Simulation summary

r²SCAN ΔSCF on HSE06 geometries gives an O atom (bonded to 1 Si at 1.60 Å and 1 Hf at 2.06 Å with an angle of 103°; 2.6 Å from the defect's centre; 0.9 Å into the amorphous SiO2 from the interface) at interstitial H (charge -1; 1.1 Å into the orthorhombic HfO2 from the interface) in a stack of o-HfO2(100) on a-SiO2 (remark: atoms' shifts narrowly missed their lab check; one small model of the interface; includes this model's interface dipole) an O 1s core-level shift vs. the average line in pristine orthorhombic HfO2 of -0.67 eV.
HSE06 ΔSCF on r²SCAN geometries predicts that an O atom (neighbours Ga at 1.85 Å (which has 4 O), Zn at 1.93 Å (4 O), Zn at 1.98 Å (4 O); 2.48 Å from the defect) at an O vacancy holding one H (charge -1; as H on metal; the missing O was bonded to 2 In and 1 Ga; nearest metals In at 1.9 Å, Ga at 1.9 Å, In at 2.4 Å, Zn at 2.6 Å and Zn at 3.3 Å) in amorphous In-Ga-Zn oxide (In:Ga:Zn = 2:1:3) (remark: not checked against measurements; a learned potential made the glass; it may ionize in a larger cell; metals trap two of the electrons, and in HSE06 such forms are almost never as stable as charge +1; without the cell's charged background, about 0.2 eV higher per unit of positive charge) has an EB(O 1s) − ⟨EB(O 1s, defect-free film)⟩ of -0.13 eV.
LAK ΔSCF on r²SCAN geometries gives an O atom (neighbours Ga at 1.82 Å (which has 4 O), Ga at 1.84 Å (4 O), Zn at 2.09 Å (5 O)) in amorphous In-Ga-Zn oxide (In:Ga:Zn = 2:3:1) (defect-free, quenched sample 5) (remark: not checked against measurements; a learned potential made the glass) an EB(O 1s) − ⟨EB(O 1s, defect-free film)⟩ of 0.12 eV.
HSE06 ΔSCF predicts that an O atom (bonded to 3 Ga at 1.96 to 2.02 Å and 1 In at 2.24 Å; 3.0 Å from the defect's centre; 6.3 Å into the amorphous InGa3Zn2O8 from the other interface) at interstitial O (charge -2; 6.5 Å into the amorphous InGa3Zn2O8 from the interface) in a stack of amorphous Al2O3 on an amorphous InGa3Zn2O8 substrate (remark: atoms' shifts narrowly missed their lab check; one small model of the interface; includes a wider rearrangement of the stack; atoms move off their sites) has an O 1s core-level shift relative to the same atom in the defect-free structure of -1.11 eV.
HSE06 ΔSCF on r²SCAN geometries gives an O atom (of a hydroxyl; neighbours Zn at 2.03 Å (which has 5 O), Zn at 2.20 Å (4 O), In at 2.28 Å (5 O); H at 0.968 Å; 0.97 Å from the defect) at interstitial H (charge +1; as a hydroxyl; nearest metals Zn at 2.5 Å, Zn at 2.6 Å, In at 2.8 Å, In at 2.8 Å and In at 3.2 Å) in a-In–Ga–Zn–O with cation ratio In:Ga:Zn = 2:1:2 (remark: a learned potential made the glass; includes a lasting rearrangement of the glass; without the cell's charged background, about 0.2 eV higher per unit of positive charge) an EB(O 1s) − ⟨EB(O 1s, defect-free film)⟩ of 1.31 eV.
r²SCAN ΔSCF predicts that an O atom (neighbours Ga at 1.88 Å (which has 4 O), Zn at 1.95 Å (4 O), In at 2.24 Å (5 O); 3.81 Å from the defect) at an O vacancy holding one H (charge -1; as H on metal; the missing O was bonded to 4 In; nearest metals In at 1.9 Å, In at 2.1 Å, In at 2.4 Å, In at 2.9 Å and Ga at 3.5 Å) in a-In–Ga–Zn–O with cation ratio In:Ga:Zn = 3:2:1 (remark: not checked against measurements; a learned potential made the glass; it may ionize in a larger cell; metals trap two of the electrons, and in HSE06 such forms are almost never as stable as charge +1; without the cell's charged background, about 0.2 eV higher per unit of positive charge) has an EB(O 1s) − ⟨EB(O 1s, defect-free film)⟩ of -0.63 eV.
PBEsol ΔSCF on HSE06 geometries gives an O atom (bonded to 3 Hf at 2.04 to 2.16 Å; 2.2 Å from the defect's centre; 4.5 Å into the amorphous HfO2 from the SiO2/HfO2 interface nearest the channel's lower face) at an O vacancy (charge 0; 4.5 Å into the amorphous HfO2 from the SiO2/HfO2 interface nearest the channel's upper face) in a stack of HfO2/SiO2/(001) Si heterostructure (remark: atoms' shifts narrowly missed their lab check; one small model of the interface; a final state kept from drawing electrons into an empty level; includes this model's interface dipole) an EB(O 1s) − mean EB(O 1s, interior of defect-free a-SiO2 on the upper channel face) of -1.83 eV, a ground-state part of the O 1s core-level binding-energy shift vs. the average line in defect-free a-SiO2 on the channel's upper face of -0.34 eV and a final-state (screening) part of the O 1s shift relative to the mean line inside the amorphous SiO2 on the channel's upper face without the defect of -1.49 eV.
LAK ΔSCF on r²SCAN geometries predicts that a hydroxyl's O at interstitial H (charge +1) in In-Ga-O in the amorphous phase (In:Ga at. ratio 2:1) (remark: a learned potential made the glass; without the cell's charged background, about 0.2 eV higher per unit of positive charge; some sites include a lasting rearrangement of the glass) has a ΔEB(O 1s) relative to the O average in the defect-free film (mean of 33 sites) of 1.57 eV, a lowest O 1s core-level shift among 33 sites, relative to the mean O 1s binding energy of the defect-free film of 0.93 eV, a highest of 33 site-resolved oxygen 1s binding-energy shifts, with the oxygen mean in the defect-free film taken as zero of 2.20 eV, a mean O 1s core-level binding-energy shift over the 7 sites bonded to 2 In (relative to the O mean in the defect-free film) of 1.33 eV, a ΔEB(O 1s) averaged over the 4 sites with a first coordination shell of 2 In and 1 Ga, measured from the mean O value in the film without defects of 1.84 eV and a mean O 1s core-level binding-energy shift over the 11 sites bonded to 3 In (relative to the O mean in the defect-free film) of 1.53 eV.